compound, symmetry, functional, result
KTlGa₂Te₃(10-1), "C2/m, monoclinic", r2SCAN+rVV10, ionization energy 4.6 eV
AgGaGe₂P₄(103), "I-42m, tetragonal", DFT (r2SCAN), E_surf 0.8 J/m²
Ni3PdCd2Ga2, P4/mmm, DFT (PBEsol), V/N 14 Å^3/atom
SrPd₄Cu₅Zn₄, "I4/mcm, tetragonal", DFT (r2SCAN), incompressibility 119 GPa